Computed values

ZnHg3S2Te2 (space group Pmm2), +2.4% biaxial strain in the (001) plane; PBEsol; volume: 28.3 Å³ per atom
BaCaZn2Cd2 (space group P-3m1); HSE06; density of states within about 0.2 eV of the Fermi level: 0.681 states/eV per atom